Calculated properties

DFT (PBE) run on AlV in P-6m2, (11-20) surface, 6.8 Å film (remark: doubtful: it includes the strain energy of another functional's geometry) finished: surface energy per unit area = 1.95 J m⁻²
DFT (PBEsol) run on GaAlNP in P3m1, (11-20) surface, 7.0 Å film finished: surface energy per unit area = 0.56 J m⁻²
DFT (PBEsol) run on α-quartz GeO₂(0001) slab in P3₂21, trigonal, 7.6 Å film finished: surface energy per unit area = 0.81 J m⁻²
DFT (PBEsol) run on GeSiN₂O(100) slab in P2₁, monoclinic, 9.6 Å film finished: surface energy per unit area = 1.75 J m⁻²
DFT (PBEsol) run on Co₃Se₄(001) slab in C2/m, monoclinic, 5.3 Å film finished: surface energy per unit area = 0.96 J m⁻²
BLYP+D3(BJ) run on Li2CaSiO4 in I-42m, (100) surface, 5.0 Å film (remark: doubtful: it includes the strain energy of another functional's geometry) finished: surface energy per unit area = 1.73 J m⁻²
DFT (PBEsol) run on HfPt₂Se₅Te(010) slab in Cm, monoclinic, 3.8 Å film finished: surface energy per unit area = 0.51 J m⁻²
MACE-MPA-0 (machine-learned potential) run on Co2Ni2Cu in Immm, (001) surface, 12.4 Å film finished: surface energy per unit area = 2.75 J m⁻²